Calculated properties

Formula & Space group & Theory & C_abs/V of a small sphere in water (400–700 nm) [μm²/μm³] & C_abs/V of a small sphere in water (700–1350 nm) [μm²/μm³] \\
\hline
cubic Ag7Sb & Fm-3m, cubic & r²SCAN & 22 & 2.0 \\
tetragonal LaRuAs2 & I4/mmm, tetragonal & r²SCAN & 18 & 4.3 \\
orthorhombic YAuGa & Imm2, orthorhombic & r²SCAN & 19 & 5.3 \\
tetragonal La2Rh3GeSi4 & P-4m2, tetragonal & r²SCAN & 17 & 5.8 \\
monoclinic KPt2Pb2 & C2/m, monoclinic & r²SCAN & 23 & 6.6 \\
monoclinic Nb3Pt4Al2 & C2/m, monoclinic & r²SCAN & 11 & 3.3 \\
tetragonal Co2IrPd & P4/mmm, tetragonal & r²SCAN & 12 & 3.0 \\
monoclinic Y6AlTe3Se2 & C2/m, monoclinic & r²SCAN+rVV10 & 24 & 12 \\
orthorhombic Sr2Ga3Ge & Pmm2, orthorhombic & r²SCAN & 12 & 6.3 \\
cubic Ca3Pt4Cd8 & Fm-3m, cubic & r²SCAN & 29 & 4.7 \\
cubic ZrTa3C4 & Pm-3m, cubic & r²SCAN & 25 & 5.7 \\
monoclinic MgPtZn11 & C2/m, monoclinic & r²SCAN & 9.8 & 2.4 \\
monoclinic Y6As2PTe3 & C2/m, monoclinic & r²SCAN+rVV10 & 10 & 15 \\
tetragonal CaInBi2 & P4/mmm, tetragonal & r²SCAN+rVV10 & 16 & 2.2 \\
monoclinic Ca2Zn2Al & C2/m, monoclinic & r²SCAN & 25 & 5.0 \\
Pt3Cu5 & Cmmm & r²SCAN & 17 & 4.4 \\
monoclinic TiNb4Al & P2_1/m, monoclinic & r²SCAN & 14 & 3.6 \\
Y2ScAg6 & C2/m & r²SCAN & 22 & 6.9 \\
CaMg2Rh2 & P4/mbm & r²SCAN & 21 & 6.5 \\
tetragonal La2Au4Ga3Sn & P-4m2, tetragonal & r²SCAN & 20 & 6.4 \\
monoclinic Ag2Au8Zn & C2/m, monoclinic & r²SCAN & 34 & 0.94 \\
tetragonal Ca2PdGa10 & I4/mmm, tetragonal & r²SCAN & 11 & 5.3 \\
orthorhombic La3Pd4Sb4 & Immm, orthorhombic & r²SCAN & 16 & 5.7 \\
monoclinic Mg8Pd2Zn & C2/m, monoclinic & r²SCAN & 14 & 2.8 \\
PdSn4 & Ccce & r²SCAN & 8.9 & 2.8 \\
cubic CrMnNiGa & F-43m, cubic & r²SCAN & 12 & 4.7 \\
monoclinic Y6PtSe2S3 & C2/m, monoclinic & r²SCAN & 34 & 8.7 \\
cubic CuAuSb & F-43m, cubic & r²SCAN & 11 & 5.1 \\
tetragonal VIr2Pt & P4/mmm, tetragonal & r²SCAN & 6.3 & 3.2 \\
rhombohedral Zr6CN3 & R3, rhombohedral & r²SCAN & 16 & 7.7 \\
monoclinic Ba2Pt6GeSi & C2/m, monoclinic & r²SCAN & 15 & 5.9 \\
rhombohedral LaMg3Cu8 & R3m, rhombohedral & r²SCAN & 22 & 3.3 \\